Q: What does DFT-r2SCAN give for YMgRh in Pnma, orthorhombic?
A: The incompressibility is 86 GPa.

Task: estimate the DFT-r2SCAN result for Y6AgIn2 in P4_2/mnm, tetragonal.
Answer: Y–Ag nearest-neighbor distance 3.07 angstrom and Y–In nearest-neighbor distance 3.21 angstrom